Computed values

* a-Si28.8Al13O20.4N37.8: r2SCAN+rVV10 (remark: a learned potential made the glass; this method failed its lab check; its conductivities tend to be low) AF thermal conductivity at room temperature 1.33 W/m-K, thermal diffusivity at room temperature 0.619 mm²/s
* a-Si28.4Al7.6O55.7N8.3: r2SCAN+rVV10 (remark: a learned potential made the glass; the cells have voids; this method failed its lab check; its conductivities tend to be low) AF thermal conductivity at room temperature 0.969 W/m-K, thermal diffusivity at room temperature 0.528 mm²/s